Calculated properties

SrAs (space group No. 187), lead on the arsenic site (PbAs), dopant: Pb, 6.25% | HSE06 | calculated maximum gap around the Fermi energy 0.289 eV | calculated energy gap between occupied and unoccupied states 0.000 eV